Task: estimate the PBEsol result for a cluster of 5 ruthenium atoms on an octahedrally coordinated (1T) HfS2 monolayer (most stable configuration found, no reaction with the surface) (remark: the same calculation in r2SCAN+rVV10 missed its lab check; a much lower form may have been missed; a larger cell may hold a lower, longer shape; rests on an intact structure that is metastable against reacting with the surface).
Answer: energy to split into supported clusters of 3 and 2 atoms 0.73 eV

Task: estimate the PBEsol result for a cluster of 5 Co atoms on a WS2 monolayer (most stable configuration found, no reaction with the surface) (remark: the same calculation in r2SCAN+rVV10 missed its lab check; rests on an intact structure that is metastable against reacting with the surface).
Answer: energy to split into supported clusters of 3 and 2 atoms 0.70 eV

Task: estimate the r2SCAN+rVV10 result for Pt_5 on clean β-Mo2N(001) (most stable configuration found, no reaction with the surface) (remark: this method missed its lab check; rests on an intact structure that is metastable against reacting with the surface; the slab's magnetism may be an artefact; a cluster changed between flat and heaped in this method).
Answer: energy to split into supported clusters of 3 and 2 atoms 2.29 eV

Task: estimate the PBEsol result for a cluster of 5 Ru atoms on a MoS2 monolayer (most stable configuration found, no reaction with the surface) (remark: the same calculation in r2SCAN+rVV10 missed its lab check; rests on an intact structure that is metastable against reacting with the surface).
Answer: energy to split into supported clusters of 3 and 2 atoms 2.01 eV

Q: What does PBEsol give for Sn_5 on unpassivated Si(100) p(2×2) (buckled-dimer reconstruction) (most stable configuration found, no reaction with the surface) (remark: the same calculation in r2SCAN+rVV10 missed its lab check; the flat form isn't level)?
A: The energy to split into supported clusters of 3 and 2 atoms is 0.56 eV.

Task: estimate the r2SCAN+rVV10 result for a cluster of 5 Ru atoms on the bare TiC(100) surface (most stable configuration found, no reaction with the surface) (remark: this method missed its lab check; rests on an intact structure that is metastable against reacting with the surface).
Answer: energy to split into supported clusters of 3 and 2 atoms 2.30 eV

Task: estimate the PBEsol result for a cluster of 5 copper atoms on an octahedrally coordinated (1T) PtSe2 monolayer (most stable configuration found, no reaction with the surface) (remark: the same calculation in r2SCAN+rVV10 missed its lab check; rests on an intact structure that is metastable against reacting with the surface; the flat form isn't level).
Answer: energy to split into supported clusters of 3 and 2 atoms 1.54 eV

Task: estimate the r2SCAN+rVV10 result for a cluster of 5 Mo atoms on a MoTe2 monolayer (most stable configuration found, no reaction with the surface) (remark: this method missed its lab check; rests on an intact structure that is metastable against reacting with the surface).
Answer: energy to split into supported clusters of 3 and 2 atoms 4.04 eV

Task: estimate the RPBE result for a 5-atom Ru cluster on bare RuO2(110) (lowest form found, unreacted with the surface) (remark: the same calculation in r2SCAN+rVV10 missed its lab check; rests on an intact structure that is metastable against reacting with the surface; the slab's magnetism may be an artefact).
Answer: energy to split into supported clusters of 3 and 2 atoms 2.66 eV

Task: estimate the RPBE result for Cu_5 supported on the 0.5 ML (2×1) phase of O chemisorbed in the threefold hollows of Mo(110) (most stable configuration found, no reaction with the surface) (remark: the same calculation in r2SCAN+rVV10 missed its lab check; a larger cell may hold a lower, longer shape; rests on an intact structure that is metastable against reacting with the surface).
Answer: energy to split into supported clusters of 3 and 2 atoms -0.17 eV

Task: estimate the PBEsol result for a cluster of 5 Rh atoms on a MoSe2 monolayer (most stable configuration found, no reaction with the surface) (remark: the same calculation in r2SCAN+rVV10 missed its lab check; rests on an intact structure that is metastable against reacting with the surface).
Answer: energy to split into supported clusters of 3 and 2 atoms 2.16 eV

Task: estimate the PBEsol result for Ni_5 cluster on α-cristobalite SiO2(101) functionalized with F at 4.9 per nm² (most stable configuration found, no reaction with the surface) (remark: the same calculation in r2SCAN+rVV10 missed its lab check; a lower flat form between the capping groups may have been missed; rests on an intact structure that is metastable against reacting with the surface; the program warned about an electronic state; a cluster changed between flat and heaped in this method).
Answer: energy to split into supported clusters of 3 and 2 atoms 3.51 eV

Q: What does r2SCAN+rVV10 give for a cluster of 5 copper atoms on an octahedrally coordinated (1T) SnS2 monolayer (most stable configuration found, no reaction with the surface) (remark: this method missed its lab check; a much lower form may have been missed; rests on an intact structure that is metastable against reacting with the surface)?
A: The energy to split into supported clusters of 3 and 2 atoms is 0.66 eV.